Computed values

We ran r2SCAN on HSE06 geometries on N on O's site next to N on O's site in Si2N2O [Cmc21] (charge +1, spin 1/2, about Cs symmetry, nucleus: N with 3 Si at 1.71 to 1.74 Å, 3.66 Å from the atom with the most spin, mean of 2 alike) (remark: in a test radical the isotropic part was over 25% off the all-electron value) and found that its isotropic part of the nitrogen-14 hyperfine tensor is 3.62 MHz and its ¹⁴N dipolar HFCC A_dip (A∥ = A_iso + 2A_dip) is 0.78 MHz. We ran DD-PBE0 on HSE06 geometries on a Mg-for-B substitution next to a N vacancy in h-BN [P6_3/mmc, #194] (at the measured lattice, charge -1, spin 1/2, about Cs symmetry, nucleus: N with 3 B at 1.46 to 1.55 Å, 1.55 Å from the atom with the most spin, mean of 2 alike) and found that its isotropic part of the nitrogen-14 hyperfine tensor is -1.60 MHz, its ¹⁴N dipolar HFCC A_dip (A∥ = A_iso + 2A_dip) is 1.20 MHz, its ¹⁴N nuclear quadrupole coupling constant is 1.16 MHz and its Voronoi atomic spin population ρ is 0.019 electrons.